Formula	Space group	Case	Theory	Result
InGaTe5	I-4, no. 82	-	GW (G₀W₀@PBE)	calculated band gap 1.25 eV
B31 MnP	-	(100) slab, 5.2 Å thin film	DFT (PBE)	density of states within about 0.2 eV of the Fermi level 0.749 states/eV per atom; spin polarisation near the Fermi level -32.79 %; largest spin moment on one atom 2.531 μB